| formula | case | method | remark | enthalpy minus the summed enthalpies of the isolated reactants, all at 298 K [kJ mol⁻¹] |
|---|---|---|---|---|
| product complex (PC) for the ligand exchange MoF$_{5}$(g) + AlI$_{3}$(g) → MoF$_{4}$I(g) + AlFI$_{2}$(g) | doublet state | r²SCAN-D4//ωB97X-D3(BJ) | not checked against measurements | -187.7 |
| product complex (PC) for the ligand exchange HfH$_{2}$Cl$_{2}$(g) + SiH$_{4}$(g) → HfH$_{3}$Cl(g) + SiH$_{3}$Cl(g) | spin multiplicity 1 | ωB97M-V//ωB97X-D3(BJ) | not checked against measurements | 100.7 |